DFT results

1. AlSc (R-3m), neutral Sc on the Al site (Sc_Al), under +4.5% of biaxial strain in the (111) plane, 32-atom cell: r2SCAN average DOS within approximately ±0.4 eV of the Fermi level 0.631 states/eV per atom
2. ordered Sn0.75Ge0.25O2 (Cmmm), neutral Sn vacancy (V_Sn) (site 1 of 2), 24-atom cell: PBEsol mean radial shift ⟨Δr⟩ of the defect's first neighbours (negative if inward) 0.099 Å, maximum host-atom displacement Δr_max 0.158 Å